Nb3B2 (P4/mbm): calculated and measured properties

Density: measured: 7.95 g/cm³ (tetragonal, theoretical density from lattice) | calculated: r2SCAN+rVV10 7.9 g/cm³; DFT-PBEsol 8.025 g/cm³; DFT (LDA) 8.17 g/cm³; DFT-PBE 7.839 g/cm³; DFT-r2SCAN 7.86 g/cm³; MS2 7.94 g/cm³
Resistivity at 300 K: measured: 45 μΩ cm (300 K) | calculated: DFT-PBEsol 8.571 μΩ cm; DFT-r2SCAN 8.8 μΩ cm; phonons alone in r2SCAN, at 300 K 8.96 μΩ cm
Lattice constant c: measured: 3.28 Å (tetragonal); 3.281 Å (U3Si2 type) | calculated: DFT-PBE 3.297 Å; DFT-r2SCAN 3.294 Å; DFT-PBEsol 3.267 Å
Band gap: measured: 0 eV (metallic, no gap) | calculated: DFT-r2SCAN 0.00 eV; DFT-PBE 0.00 eV; DFT-HSE06 0.00 eV; DFT-PBEsol 0.00 eV; optB88-vdW 0.00 eV; SCAN 0.00 eV; HISS 0.00 eV; BEEF-vdW 0.00 eV; OFR2 0.00 eV; DFT (LDA) 0.00 eV; WC 0.00 eV; mBEEF 0.00 eV; rSCAN 0.00 eV; r2SCAN+rVV10 0.00 eV